Calculated properties

Formula; Case; Functional; Remark; Result
substrate-free ultrathin film of anatase-type TiO2 (parent space group I41/amd, (112) orientation, 6 cation layers); pristine surface; one-shot HSE06 on r2SCAN+rVV10 orbitals and geometries; "this method missed its lab check; the k-mesh can miss a band edge"; depth of the bulk valence band maximum below the average of the two surface vacuum levels 8.88 eV
non-crystalline In–Ga–Zn oxide with [In]:[Ga]:[Zn] = 3:1:1; hydroxyl's O at an O vacancy holding two H (charge +2); HSE06 on r2SCAN geometries; "such values missed their lab check; a learned potential made the glass"; "mean absolute nuclear quadrupole coupling constant C_Q of oxygen-17 across 4 sites 5.52 MHz; smallest absolute ¹⁷O NQCC (C_Q) of 4 oxygen sites 4.83 MHz; ¹⁷O C_Q magnitude (max of 4 sites) 6.24 MHz; ¹⁷O NQCC (C_Q) magnitude scatter (1σ, N = 4 sites) 0.70 MHz"
HCl on clean Ta-terminated θ-TaN(0001); adsorbed as the whole molecule, 1.12 per square nanometre; r2SCAN+rVV10; "the surface is metastable, as it has a lower form; at best metastable, as a reacted form is lower in r2SCAN+rVV10"; "surface preparation energy (distortion to the adsorption geometry) 0.05 eV; distortion energy of the adsorbate, E_dist,ads 0.01 eV; ΔE_int of the deformed adsorbate and slab -0.46 eV; change in nonlocal dispersion energy on adsorption -0.17 eV; ΔZPVE upon adsorption 0.04 eV; top harmonic vibrational wavenumber of the adsorbate 2707 cm⁻¹"
wurtzite AlN doped with 50% Lu on the cation sites; zero pressure, one Al24Lu24N48 SQS; r2SCAN; the same calculation in r2SCAN+rVV10 missed its lab check; "optical dielectric constant normal to the c-axis 5.27; ε_∞ parallel to c 5.53"